Computed values

| Crystal | Space group | Case | Functional | Remark | Result |
|---|---|---|---|---|---|
| AgCu2Br4 | I-4 | - | PET-OMat-S (machine-learned potential) | - | shear modulus (Hill average) 5.76 GPa; Young's modulus (Hill average) 15.22 GPa; elastic constant C11 17.86 GPa; elastic constant C12 12.03 GPa; elastic constant C13 12.22 GPa; elastic constant C33 18.16 GPa |
| cubic strontium aluminum oxide (SrAlO3) | Pm-3m, no. 221 | - | AM05 | - | volume 11 Å³ per atom |
| rhombohedral calcium cadmium zinc selenide (CaCd2ZnSe4) | R3m, no. 160 | - | rMGGAC | - | calculated smallest direct gap 2.028 eV |
| tetragonal Mg-Sc-Cu compound Mg2Sc2Cu | I4/mmm, no. 139 | - | hybrid DFT (HSE06) | - | calculated band gap 0.0 eV |
| tetragonal Nb-Pd-Al compound NbPd2Al | P4/mmm, no. 123 | - | AM05 | without LO-TO splitting | highest zone-center phonon frequency 318 cm⁻¹ |
| trigonal PbSnSi2Te6 | P312, no. 149 | - | hybrid DFT (HSE06) | - | density of states within about 0.4 eV of the Fermi level 0.227 states/eV per atom |
| trigonal K6O2S | P-31m, no. 162 | - | DFT (PBEsol) | - | volume 30 Å³ per atom |
| Cu3Au-type Pt3Zr | - | +1.5% biaxial strain in the (001) plane, other dimensions held | MACE-MPA-0 (machine-learned potential) | - | energy relative to the unstrained cell 11.72 meV/atom; mean in-plane stress, positive in tension 7.239 GPa |
| rhombohedral titanium molybdenum sulfide (TiMoS4) | R3m, no. 160 | -0.8% uniaxial strain along [1-100] | r2SCAN+D3(BJ) | - | lattice constant a 3.227 Å; lattice constant c 36.25 Å; density 4.124 g/cm³; mean distance to the nearest neighbour 2.406 Å; shortest distance from Mo to its first shell of neighbours 2.409 Å; longest distance from Mo to its first shell of neighbours 2.418 Å |
| tetragonal SnBe2SiAs4 | I-4, no. 82 | -0.8% biaxial strain in the (110) plane | PET-OMat-S (machine-learned potential) | - | volume 21 Å³ per atom |
| Ag2Pd3Sn2 | R3m | - | PET-OMAD-S (machine-learned potential) | without LO-TO splitting | highest zone-center phonon frequency 195 cm⁻¹ |
| TaZrC2 | P-6 | - | DFT (PBEsol) | - | density of states within about 0.4 eV of the Fermi level 0.612 states/eV per atom |
| Mg2InGa3O8 | R-3m | - | DFT (PBEsol) | doubtful: two programs disagree under PBEsol | hole mass (harmonic mean over directions) 1.511 m_e |
| tetragonal Y2AsN | P4/mmm, no. 123 | - | hybrid DFT (HSE06) | without LO-TO splitting | highest zone-center phonon frequency 288 cm⁻¹ |
| layered lithium niobite | - | -2% biaxial strain in the (10-10) plane | hybrid DFT (HSE06) | - | lowest optical phonon at the zone centre (negative if imaginary) 76.55 cm⁻¹ |
| hexagonal calcium molybdenum boride (CaMoB4) | P6/mmm, no. 191 | - | SevenNet-0 (machine-learned potential) | - | shear modulus (Hill average) 88.42 GPa; Young's modulus (Hill average) 222.7 GPa; elastic constant C11 276.3 GPa; elastic constant C12 108.2 GPa; elastic constant C13 88.37 GPa; elastic constant C33 265.9 GPa |